Computed values

[GGA-PBEsol] cubic NaRa₂O₆Cl in Fm3̄m: CBM effective mass = 0.43 m0
[r²SCAN] MgCdZn2Te4 in P-42m: CBM effective mass = 0.13 m0
[rSCAN] hexagonal K₂Be₂PAs in P6̄m2: CBM effective mass = 0.45 m0
[HSE] Rb2Mg2AsBi in P4mm: CBM effective mass = 0.12 m0
[r2SCAN+D3(BJ)] rhombohedral HfOHI in R3̄m (remark: doubtful): CBM effective mass = 0.82 m0
[r2SCAN+D3(BJ)-ATM] SrPtO3 in Cmcm: CBM effective mass = 1.31 m0
[HSE] orthorhombic ZnSnAsSb in I2₁2₁2₁ (remark: doubtful: the gap is so narrow that the bands may be inverted): CBM effective mass = 0.02 m0
[r²SCAN] orthorhombic Mg₂ZnCd₂S₅ in Imm2: CBM effective mass = 0.23 m0
[HSE] cubic FrCsKLaI₆ in F4̄3m (remark: doubtful): CBM effective mass = 1.07 m0
[r²SCAN] triclinic K₂In₂SiGe₃O₁₂ in P1: CBM effective mass = 0.36 m0
[MS1] tetragonal BeAg₂GeS₄ in I4̄2m: CBM effective mass = 0.24 m0
[r2SCAN+D3(BJ)] trigonal HfSn₄S₆Se₄ in P3m1: CBM effective mass = 0.46 m0
[r²SCAN] half-Heusler ZrRuTe: CBM effective mass = 0.43 m0
[r²SCAN] tetragonal BaCaF₄ in I4₁/amd: CBM effective mass = 0.53 m0
[optB88-vdW] triclinic AgN₂Te in P1̄: CBM effective mass = 0.89 m0
[r²SCAN] monoclinic Fr₂CsK₃Br₆ in C2/m: CBM effective mass = 0.37 m0
[GGA-PBEsol] monoclinic AcLaTl₂Se₄ in P2/m: CBM effective mass = 0.90 m0
[GGA-PBEsol] monoclinic In₃Al₃As₅Sb in Cm: CBM effective mass = 0.04 m0
[HSE] orthorhombic Sn₂Ge₃SeTe₄ in Imm2 (remark: doubtful: the gap is so narrow that the bands may be inverted): CBM effective mass = 0.17 m0
[r²SCAN] rhombohedral CaHg₂Zn₂S₅ in R3m: CBM effective mass = 0.16 m0
[GGA-PBEsol] monoclinic LiAg₂NbSe₂S₂ in P2 (remark: doubtful): CBM effective mass = 1.13 m0
[GGA-PBEsol] rhombohedral Au₃VSSe₃ in R3m (remark: doubtful): CBM effective mass = 0.49 m0
[DFT-LDA] tetragonal Al₂Se₅ in I4/m: CBM effective mass = 0.56 m0
[HSEsol] tetragonal CsRb₃S₂ in P4̄m2: CBM effective mass = 0.35 m0